## hcp platinum
LDA results
mean Fermi velocity: 3.512 10⁵ m/s

## MgY2Ni (Cmmm)
PBEsol results
volume: 22.7 Å³/atom

## ZrInZn2 (P4/mmm)
LAK results
remark: doubtful
mean Fermi velocity: 6.483 10⁵ m/s

## CaPbSe2 (R-3m)
PBEsol results
energy of formation: -1.27 eV/atom